Q: What does PBE give for ZrTaC (space group R3m) (remark: doubtful: it includes the strain energy of another functional's geometry)?
A: The ΔH$_{f}$ is -0.6 eV per atom.

Q: What does r²SCAN give for ZrNbCu$_{2}$ (space group Amm2)?
A: The ΔH$_{f}$ is 0.0 eV per atom.

Q: What does MACE-MPA-0 (machine-learned potential) give for PbMnS$_{3}$ (space group P6$_{3}$mc)?
A: The ΔH$_{f}$ is -0.4 eV per atom.

Q: What does PET-OMat-S (machine-learned potential) give for Ru7Rh3 (space group P3m1)?
A: The ΔH$_{f}$ is 0.0 eV per atom.

Task: estimate the PBEsol result for Zn5SSe2Te2 (space group R3m).
Answer: ΔH$_{f}$ -0.5 eV per atom

Task: estimate the PBEsol result for BaSrHf2O6 (space group Amm2).
Answer: ΔH$_{f}$ -3.5 eV per atom

Task: estimate the PBEsol result for InGa$_{5}$Sb$_{2}$As$_{4}$ (space group Pm).
Answer: ΔH$_{f}$ -0.2 eV per atom

Task: estimate the PET-OMat-S (machine-learned potential) result for MnFe$_{2}$Ni$_{9}$ (space group Cmmm).
Answer: ΔH$_{f}$ -0.1 eV per atom